Task: estimate the HSE06+D3(BJ) result for monoclinic SSeTi in #8 (same cell size and shape as VSSe).
Answer: calculated bandgap 0.54 eV

Task: estimate the PBEsol+DMFT result for Mn3Co4Pd in P-4m2.
Answer: calculated bandgap 0.00 eV

Q: What does HSE06 give for Fe2Pt3Pd7 in C2/m (on the lattice of Fe2Pt3Ni7)?
A: The calculated bandgap is 0.00 eV.

Q: What does GFN1-xTB (tight binding) give for orthorhombic Se3Ti in #63?
A: The calculated bandgap is 0.00 eV.